Calculated properties

Crystal & Space group & Case & Method & Result \\
\hline
cubic Mo$_9$Ta$_3$W$_4$ & No. 221 & +1.6% (110) biaxial strain & DFT (r2SCAN) & density of states within about 0.4 eV of the Fermi level 0.435 states/eV per atom; energy relative to the unstrained cell 9.895 meV/atom; mean in-plane stress, positive in tension 6.538 GPa \\
tetragonal Ga$_5$OsU & No. 123 & - & DFT (r2SCAN) & density of states within about 0.4 eV of the Fermi level 0.588 states/eV per atom; largest spin moment on one atom 2.332 μB \\
orthorhombic NiVAs & No. 62 & - & HISS & density of states within about 0.4 eV of the Fermi level 0.280 states/eV per atom \\
tetragonal PtTiGe & No. 129 & - & DFT-PBEsol & density of states within about 0.4 eV of the Fermi level 0.384 states/eV per atom; energy relative to the F-43m order 336.7 meV/atom \\